DFT results

Q: What does transition-state theory on rev-vdW-DF2//r²SCAN+rVV10 give for the reaction Ru(tmm)(CO)3 → Ru(tmm)(CO)2* + CO (Ru(tmm)(CO)3 = tricarbonyl(trimethylenemethane)ruthenium) on amorphous SiO2 with 4.1 OH per nm² (1.45 nm² cell, gas at 10 Pa) (remark: this method missed its lab check on sticking probabilities; one patch of a glass that a learned potential made; the adsorbed and transition states count from slightly different forms of the surface; the saddle may be that of another motion; the slab has a lower form; with estimated vibrations)?
A: The base-10 logarithm of the unimolecular rate constant from the adsorbed state in s⁻¹ at 250 °C is -4.9.

Task: estimate the transition-state theory on optB88-vdW//r²SCAN+rVV10 result for the reaction SiH2(NEt2)2 → SiH(NEt2)2* + H* (SiH2(NEt2)2 = bis(diethylamino)silane) at a full inhibitor layer of butanethiol (bound by BuSH → C4H9S* + ½ H2; 5.9 per nm²) on clean (110) surface of molybdenum (at a gas pressure of 10 Pa, in a 1.54 nm² simulation cell) (remark: not checked against measurements; a surface atom is drawn up, over an unknown barrier; from a constrained structure, not a true saddle; with estimated vibrations).
Answer: base-10 logarithm of the unimolecular rate constant from the adsorbed state in s⁻¹ at 250 °C -48.8

Q: What does transition-state theory on rev-vdW-DF2//r²SCAN+rVV10 give for the reaction [C4H11N]* + MoO2Cl2 → [C4H11N]·MoO2Cl2 at a full inhibitor layer of butylamine (bound by BuNH2 → C4H11N*; 1.7 per nm²), less one molecule per cell, on amorphous Si3N4 with 4.3 NH2 and 4.3 NH per nm² (1.16 nm² cell, gas at 10 Pa) (remark: not checked against measurements; its edge-sharing tetrahedra may be unusually reactive; one patch of a glass that a learned potential made; the reference layer relaxed to a lower form; the slab has a lower form; with estimated vibrations)?
A: The base-10 logarithm of the unimolecular rate constant from the adsorbed state in s⁻¹ at 400 °C is -1.2.

Task: estimate the transition-state theory on rev-vdW-DF2//r²SCAN+rVV10 result for the reaction [C6H4N3]* + MoO2Cl2 → Cl* + [C6H4N3]MoO2Cl* at a full inhibitor layer of benzotriazole (bound by benzotriazole → C6H4N3* + ½ H2; 5.0 per nm²), less one molecule per cell, on clean TiN (100) facet (at a gas pressure of 10 Pa, in a 1.78 nm² simulation cell) (remark: not checked against measurements; an unconfirmed saddle; its electronic state is in doubt; with estimated vibrations).
Answer: base-10 logarithm of the unimolecular rate constant from the adsorbed state in s⁻¹ at 400 °C -2.6

Q: What does transition-state theory on optB88-vdW//r²SCAN+rVV10 give for the reaction O-H* + HfCp(NMe2)3 → O-Hf(C5H5)(NMe2)2* + HNMe2 (HfCp(NMe2)3 = (cyclopentadienyl)tris(dimethylamido)hafnium) at a full inhibitor layer of pivalic acid (bound by tBuCOOH + OH* → C5H9O2* + H2O; 3.3 per nm²), less one molecule per cell, on amorphous HfO₂ with 6.7 OH/nm² (at a gas pressure of 10 Pa, in a 1.19 nm² simulation cell) (remark: not checked against measurements; one patch of a glass that a learned potential made; with estimated vibrations)?
A: The base-10 logarithm of the unimolecular rate constant from the adsorbed state in s⁻¹ at 250 °C is -15.0.

Task: estimate the transition-state theory on rev-vdW-DF2//r²SCAN+rVV10 result for the reaction PH3 → PH2* + H* on amorphous Al₂O₃ with 7.2 OH/nm² (at a gas pressure of 10 Pa, in a 1.11 nm² simulation cell) (remark: this method missed its lab check on sticking probabilities; includes a surface proton's move; one patch of a glass that a learned potential made; the slab has a lower form; with estimated vibrations).
Answer: base-10 logarithm of the unimolecular rate constant from the adsorbed state in s⁻¹ at 250 °C -8.7

Task: estimate the transition-state theory on rev-vdW-DF2//r²SCAN+rVV10 result for the reaction SiMe2(nBu)(NMe2) → SiMe2(nBu)* + NMe2* (SiMe2(nBu)(NMe2) = butyl(dimethylamino)dimethylsilane) on bare Cu(111) (1.48 nm² cell, gas at 10 Pa) (remark: this method missed its lab check on sticking probabilities; with estimated vibrations).
Answer: base-10 logarithm of the unimolecular rate constant from the adsorbed state in s⁻¹ at 250 °C -5.1

Task: estimate the transition-state theory on rev-vdW-DF2//r²SCAN+rVV10 result for the reaction MoOCl4 → MoOCl3* + Cl* (with one of the surface's O pulled off it and onto the Mo) on amorphous Ta₂O₅ with 4.7 OH/nm² (at a gas pressure of 10 Pa, in a 1.27 nm² simulation cell) (remark: this method missed its lab check on sticking probabilities; a lower path may exist; includes a surface proton's move; one patch of a glass that a learned potential made; the slab has a lower form; with estimated vibrations).
Answer: base-10 logarithm of the unimolecular rate constant from the adsorbed state in s⁻¹ at 250 °C 8.1